DFT results

* normal-density SiO<sub>2</sub> continuous random network generated by bond switching, reaction Si-O + H2O → Si-OH + H-O of one molecule with one Si-O bond, one site chosen for a low-lying TS, d(Si–O) = 1.63 Å, ∠Si–O–Si = 130°, 4 O on the attacked Si, 2 Si on the leaving O: rev-vdW-DF2 on r²SCAN+rVV10 geometries (remark: not checked against measurements; the glass is a bond-switching model) ΔE(free molecule + empty glass → pre-reaction complex) -0.18 eV
* AlFI(a) → AlF(a) + I(a) on IrAl(110)-Al/Ir: optB88-vdW//rev-vdW-DF2 (remark: this method puts whole depositions too far uphill) reaction energy at infinite separation of the adsorbed species -0.42 eV
* TiO<sub>2</sub> (anatase, 8 f.u.) with Ti partially replaced by 2 In and 2 Sb, lowest-energy configuration found, zero stress, space group P2221, axes of the ideal anatase cell with a ≤ b: PBEsol on r²SCAN+rVV10 geometries (remark: not checked against measurements) average antimony Born charge along a 5.83 e, average Z*<sub>bb</sub>(Sb) 5.83 e, site-averaged BEC of Sb along c 4.84 e, average oxygen Born charge along a -2.53 e, average Z*<sub>bb</sub>(O) -2.53 e, site-averaged BEC of O along c -2.36 e
* extra molybdenum atom in amorphous hydrogenated silicon carbide (a-SiC:H) with H content of 42%, charge state q = +2, electron chemical potential at midgap, average over the cells' most stable sites: HSE06 on r²SCAN geometries (remark: not checked against measurements; the glass is a bond-switching model) solution energy relative to a free Mo atom -0.54 eV
* indium arsenide, Pd<sub>i</sub> defect: r²SCAN+rVV10 Bader charge of the Pd atom in charge state 0 -0.33 e
* anatase TiO2 (I41/amd), Al on Ti's site next to a vacancy of O, in its lowest form at each charge: HSE06 (remark: not checked against measurements) lowest principal elastic dipole moment at charge +1 and E<sub>F</sub> = E<sub>v</sub> (positive sign: defect expands the lattice) -1.5 eV, intermediate principal double-force moment of the defect (elastic dipole, positive = expansive), charge +1, Fermi level at the top of the valence band 6.4 eV, P<sub>1</sub> in the +1 charge state for E<sub>F</sub> = E<sub>v</sub> (elastic dipole principal values ordered P<sub>1</sub> ≥ P<sub>2</sub> ≥ P<sub>3</sub>, positive for dilatation of the crystal) 12.7 eV
* acetylacetone (enol) adsorbed on bare Si0.5Ge0.5(100), with buckled dimers (p(2×2)), coverage 0.82 per nm², intact: ωB97M-V//r²SCAN+rVV10 (remark: the same calculation in r2SCAN+rVV10 missed its lab check; one random arrangement of the alloy) E<sub>ad</sub> (negative values indicate attraction to the surface) -2.39 eV
* amorphous indium gallium zinc oxide with an atomic ratio of In:Ga:Zn = 2:1:3, 12 O atoms (those within 4 Å of the defect) at an O vacancy holding one H (charge -1; as H on metal; the missing O was bonded to 2 In, 1 Ga and 1 Zn; nearest metals In at 2.1 Å, Zn at 2.1 Å, Ga at 2.1 Å, In at 2.2 Å and Zn at 3.3 Å): r2SCAN (remark: not checked against measurements; a learned potential made the glass; metals trap two of the electrons, and in HSE06 such forms are almost never as stable as charge +1; includes a lasting rearrangement of the glass; without the cell's charged background, about 0.2 eV higher per unit of positive charge) initial-state contribution to the mean oxygen 1s binding-energy shift from the same atoms in the absence of the defect -0.02 eV
* amorphous In-Ga-Zn oxide (In:Ga:Zn = 5:1:6), O atom (neighbours Ga at 1.91 Å (which has 3 O), Zn at 1.96 Å (4 O), Zn at 2.02 Å (4 O), Zn at 2.05 Å (4 O); 2.48 Å from the defect) at an O vacancy (charge 0; the missing O was bonded to 1 In, 1 Ga and 2 Zn; nearest metals Ga at 1.5 Å, In at 2.0 Å, Zn at 2.1 Å, Zn at 2.8 Å and Zn at 2.9 Å): HSE06 ΔSCF on r²SCAN geometries (remark: not checked against measurements; a learned potential made the glass) O 1s chemical shift in binding energy, referenced to the average of all O sites in the defect-free film 0.49 eV
* *CHNH<sub>2</sub> → *CHNH + *H over Co(0001): RPBE//rev-vdW-DF2 (remark: not checked against measurements) reaction energy at infinite separation of the adsorbed species -0.40 eV
* an extra Al atom in hydrogenated amorphous silicon carbide (SiC:H) with 42% H, charge 0, mean over cells: HSE06 on r²SCAN geometries (remark: not checked against measurements; the glass is a bond-switching model) migration barrier over 10 Å from the lowest-energy site 2.92 eV
* gaseous NHBr2, name: dibromoamine: ωB97M-V//ωB97X-D3(BJ) (remark: not checked against measurements) AIE 9.13 eV, vertical electron affinity (VEA) 0.53 eV, adiabatic electron affinity EA_ad (anion fragments into a weakly bound complex) 2.26 eV, VDE (anion optimizes to a loose complex of fragments) 3.91 eV